Computed values

Compound; System; Theory; Remark; Energy referenced to the most stable defect geometry with local symmetry 3m [eV]; Mean nearest-neighbour distance of bismuth [Å]; Shortest bond length around Bi [Å]; Longest first-neighbour distance around the bismuth atom [Å]; off-site displacement of the bismuth atom [Å]; Supercell magnetic moment per dopant atom [Bohr magnetons]
SiC (polytype 4H, P63mc) with 3.8×10²⁰ cm⁻³ of Bi impurities at 0.781% occupancy of the C sublattice; periodic array of neutral dopants, site beside 4 Si (hexagonal), at the undoped r2SCAN lattice, a competing form, moved to the site beside 4 Si (quasi-cubic), site symmetry 3m; r²SCAN; not checked against measurements; 0.03; 2.356; 2.356; 2.357; 0.05; 0.24